Simulation summary

With GGA-PBEsol, we obtain for monoclinic Hf2Co3Ni4 (space group C2/m, no. 12) (under biaxial strain of -0.8% in the (010) plane) a magnetization M of 0.3 Bohr magnetons per atom.
Calculations on cubic HfCrRuAl (space group F-43m, no. 216) (+2.4% (111) biaxial strain, out-of-plane dimension fixed) with HSE yield a magnetization M of 0.8 Bohr magnetons per atom.
With GGA-PBEsol, we obtain for tetragonal Fe7Co5PtNi (space group P4mm, no. 99) (under an applied pressure of 5 GPa) a magnetization M of 2.0 Bohr magnetons per atom.
With HSE06+D3(BJ), we obtain for VSn4S6Se4 (space group P3m1) a magnetization M of 0.1 Bohr magnetons per atom.
With AM05, we obtain for AgMnO2 (space group P-1) a magnetization M of 0.0 Bohr magnetons per atom.
With GGA-PBEsol, we obtain for tetragonal SrEu4Mg (space group P4/mmm, no. 123) (fixed SrCa4Mg cell) a magnetization M of 5.0 Bohr magnetons per atom.
Calculations on CrAlF6 (space group P4/mmm) (spins 120° spiral) with WC yield a magnetization M of 0.0 Bohr magnetons per atom.
Calculations on orthorhombic Fe4CoCu3B4 (space group Amm2, no. 38) with r²SCAN yield a magnetization M of 0.8 Bohr magnetons per atom.
Calculations on monoclinic SeO4 (space group C2/c, no. 15) with r²SCAN+D3(BJ) (remark: not the ground state) yield a magnetization M of 0.4 Bohr magnetons per atom.
With GGA-PBEsol, we obtain for orthorhombic RuCo2GeSi2 (space group Amm2, no. 38) (uniaxial strain ε = -1% along [001]) a magnetization M of 0.2 Bohr magnetons per atom.
With HSE, we obtain for tetragonal Yb2NiPdSb2 (space group P-4m2, no. 115) (remark: 4f moments left out) a magnetization M of 0.0 Bohr magnetons per atom.
Calculations on cubic NiPtPdCu (space group F-43m, no. 216) with HSE yield a magnetization M of 0.4 Bohr magnetons per atom.